Sn3Cl2Br4 (P-3m1); TASK; hole mass (harmonic mean over directions): 1.857 m_e; median energy of the optical transitions: 6.486 eV
C6H2Br2N2O (P212121); BLYP+D3(BJ) (remark: doubtful); hole mass (harmonic mean over directions): 6.364 m_e
ScAgMgSe3 (Cm), fixed MgAgGaSe3 cell; HSE (remark: doubtful); hole mass (harmonic mean over directions): 1.084 m_e
C8H10N14O4 (P-1); r2SCAN+D4; hole mass (harmonic mean over directions): 1.841 m_e
C3F3BrN2S3 (P21/m), on the lattice of C3H3BrN2S3; r2SCAN+D3(BJ) (remark: doubtful); hole mass (harmonic mean over directions): 1.945 m_e
LuBiC3N6 (R3), -2% biaxial strain in the (0001) plane; HLE16 (remark: doubtful); hole mass (harmonic mean over directions): 2.588 m_e
C6H8B2Te4 (P-1); LDA; hole mass (harmonic mean over directions): 1.529 m_e
AlLaP2O6 (R-3m), under 10 GPa pressure; GGA-PBEsol (remark: doubtful); hole mass (harmonic mean over directions): 2.928 m_e
Ag2C2N2TeSe (P3m1); r²SCAN; hole mass (harmonic mean over directions): 0.484 m_e
C6N6S3 (P21); BEEF-vdW; hole mass (harmonic mean over directions): 3.518 m_e
Ga5InP6 (Pmm2); r²SCAN; hole mass (harmonic mean over directions): 0.271 m_e
Al2GeS (I-42d), under 4 GPa pressure; TASK; hole mass (harmonic mean over directions): 0.551 m_e; median energy of the optical transitions: 5.314 eV